Simulation summary

Compound	Symmetry	Case	Method	Remark	Q with thermal equilibrium vacancies (Ru-rich limit) [eV]	Q with thermal equilibrium vacancies (Al-rich limit) [eV]
ruthenium monoaluminide (RuAl)	Pm-3m, #221	vacancy-mediated migration of Sn, substitutional on the Ru site, paired with a Ru vacancy, chemical potentials limited by the elemental phases or spontaneous vacancy formation, competing compounds neglected	DFT-r2SCAN	this method missed its lab check; may not be converged with the cell's size; an upper bound; diffusion in real samples may be far faster	3.96	2.54